First-principles data

- Al5In2P5Sb2 (R3m), +3% axial strain along [11-20] at fixed cross-section: HSE06 calculated energy band gap 0.85 eV
- Sb3Ga3N5As (P3m1), -0.5% biaxial strain parallel to (0001): rev-vdW-DF2 average DOS within approximately ±0.4 eV of the Fermi level 0.253 states/eV per atom, elastic strain energy 0.642 meV per atom, average in-plane stress (tensile positive) -1.146 GPa
- Ni10Mn (C2/m): vdW-DF2 net spin moment 0.77 Bohr magnetons per atom
- MnK2CsSe4 (I-42m), parallel spins: AM05 maximum local spin moment 1.843 Bohr magnetons
- Zr2SiGe3 (C2): OFR2 (remark: doubtful: it includes the strain energy of another functional's geometry) ΔEf -0.54 eV atom⁻¹
- Sn2SeTe, sheet, on the lattice of Ge2SeTe: sX-LDA calculated energy band gap 0.00 eV
- In2B3P4Sb (Cm): PET-MAD-S 1.6 (machine-learned potential) ΔEf -0.03 eV atom⁻¹
- CoRu (Pmma): r2SCAN ΔEf 0.18 eV atom⁻¹
- BaTeF6 (C2): PBEsol Debye temperature (elastic) 213.6 K
- Hf3Zr3PdSb2 (P-62m): mBEEF ΔEf -0.69 eV atom⁻¹
- Sc2GeN (P63/mmc): PBEsol ΔEf -1.44 eV atom⁻¹
- Ta3B4 (Immm): PBEsol ΔEf -0.83 eV atom⁻¹